Calculated properties

antiperovskite Sr3SbN was studied in r2SCAN meta-GGA, where its shear modulus of elasticity equals 42 GPa and its elastic modulus equals 98 GPa.
Within r2SCAN+rVV10, orthorhombic perovskite BaPbO3 is found to have a shear modulus of elasticity of 39 GPa and an elastic modulus of 106 GPa.
Within r2SCAN meta-GGA, LiGeBO4 (I-4, tetragonal) is found to have a shear modulus of elasticity of 63 GPa and an elastic modulus of 156 GPa.
Ba2BiGa11O20 (Cm, monoclinic) was studied in r2SCAN meta-GGA, where its shear modulus of elasticity equals 51 GPa and its elastic modulus equals 130 GPa.
Within r2SCAN+rVV10, Cd2ZnS3 (Cc) is found to have a shear modulus of elasticity of 21 GPa and an elastic modulus of 57 GPa.
Cr2GaC MAX phase (P63/mmc) was studied in DFT-LDA, where its shear modulus of elasticity equals 137 GPa and its elastic modulus equals 339 GPa.
BaSnGe3O9 (P-6c2) was studied in r2SCAN meta-GGA, where its shear modulus of elasticity equals 42 GPa and its elastic modulus equals 111 GPa.
Within r2SCAN meta-GGA, BaPdSi3 (I4mm, tetragonal) is found to have a shear modulus of elasticity of 48 GPa and an elastic modulus of 120 GPa.
V6NiGa (Pm-3, cubic) was studied in r2SCAN meta-GGA, where its shear modulus of elasticity equals 92 GPa and its elastic modulus equals 239 GPa.
Na3GdI3Cl3 (R3, rhombohedral) was studied in r2SCAN+rVV10, where its shear modulus of elasticity equals 9 GPa and its elastic modulus equals 23 GPa.
Within r2SCAN meta-GGA, AgMg2InSe4 (Cm, monoclinic) is found to have a shear modulus of elasticity of 15 GPa and an elastic modulus of 40 GPa.
Within r2SCAN meta-GGA, Th2Al (I4/mcm) is found to have a shear modulus of elasticity of 28 GPa and an elastic modulus of 74 GPa.
Be7Al8ReSi8N24 (P1, triclinic) was studied in r2SCAN meta-GGA, where its shear modulus of elasticity equals 138 GPa and its elastic modulus equals 342 GPa.
Within r2SCAN meta-GGA, CaTi2Rh3 (P4/mmm, tetragonal) is found to have a shear modulus of elasticity of 53 GPa and an elastic modulus of 140 GPa.
Within r2SCAN+rVV10, CaPb2Br6 (R-3m, rhombohedral) is found to have a shear modulus of elasticity of 8 GPa and an elastic modulus of 20 GPa.
Within r2SCAN meta-GGA, Sc2Se3 (Fddd) is found to have a shear modulus of elasticity of 35 GPa and an elastic modulus of 87 GPa.
Within r2SCAN meta-GGA, L13 Pt3Cu is found to have a shear modulus of elasticity of 87 GPa and an elastic modulus of 234 GPa.
Within r2SCAN meta-GGA, NaIr2O6 (P-31m, trigonal) is found to have a shear modulus of elasticity of 29 GPa and an elastic modulus of 76 GPa.
Nb2S (P4/nmm, tetragonal) was studied in r2SCAN meta-GGA, where its shear modulus of elasticity equals 51 GPa and its elastic modulus equals 124 GPa.
Cu2GaAlTe4 (C2) was studied in r2SCAN+rVV10, where its shear modulus of elasticity equals 28 GPa and its elastic modulus equals 72 GPa.
MgMnTiS4 (Imma, orthorhombic) was studied in r2SCAN meta-GGA, where its shear modulus of elasticity equals 24 GPa and its elastic modulus equals 66 GPa.
Within r2SCAN meta-GGA, Y7Ta3O18 (P-1) is found to have a shear modulus of elasticity of 88 GPa and an elastic modulus of 225 GPa.
In2HfO5 (Pnma) was studied in r2SCAN meta-GGA, where its shear modulus of elasticity equals 64 GPa and its elastic modulus equals 168 GPa.
Within r2SCAN meta-GGA, Pd3CuAl (Cmcm) is found to have a shear modulus of elasticity of 55 GPa and an elastic modulus of 150 GPa.
Within r2SCAN+rVV10, ordered Mg0.5Cd0.5Se (Pna21, orthorhombic) is found to have a shear modulus of elasticity of 15 GPa and an elastic modulus of 42 GPa.
Within r2SCAN+rVV10, Na2ZrS3 (C2/m) is found to have a shear modulus of elasticity of 33 GPa and an elastic modulus of 82 GPa.
Within r2SCAN meta-GGA, AuSi7O16 (C2, monoclinic) is found to have a shear modulus of elasticity of 37 GPa and an elastic modulus of 82 GPa.
Within r2SCAN+rVV10, LiEr3In4 (Im-3m, cubic) is found to have a shear modulus of elasticity of 26 GPa and an elastic modulus of 68 GPa.
Nb3W5 (R3m, rhombohedral) was studied in r2SCAN meta-GGA, where its shear modulus of elasticity equals 103 GPa and its elastic modulus equals 273 GPa.
Sc2Zr3Ge4 (P41212) was studied in r2SCAN meta-GGA, where its shear modulus of elasticity equals 66 GPa and its elastic modulus equals 166 GPa.
ordered Sc4.5Al1.5N (P4/mmm, tetragonal) was studied in r2SCAN meta-GGA, where its shear modulus of elasticity equals 75 GPa and its elastic modulus equals 178 GPa.
Ag2CdSiSe4 (I-42m) was studied in r2SCAN+rVV10, where its shear modulus of elasticity equals 13 GPa and its elastic modulus equals 36 GPa.